DFT results

formula  space group  system  theory  remark  result
Sn  R-3m  -  SOGGA  -  density of electronic states g(E) within roughly 0.2 eV on either side of the Fermi level 0.533 states/eV per atom; mean Fermi speed 12.77 10⁵ m/s
Pt5Ni3  I-4m2  -  EAM (force field)  -  lowest optical phonon frequency at Γ (imaginary shown as negative) 81.20 1/cm
Al4N2AsSb  Pmm2  +2% biaxial strain parallel to (100)  DFT-r2SCAN  doubtful: the k-mesh, or the interpolation on it, may be too coarse  strain energy per atom 5.874 meV/atom; mean in-plane stress σ∥ (positive = tensile) 1.331 GPa
α-O  C2/m  +1% uniaxial strain along [010]  BEEF-vdW  doubtful: a reported test of magnetic order or of stability may not show what is said of it  magnetic moment 1.0 Bohr magnetons per atom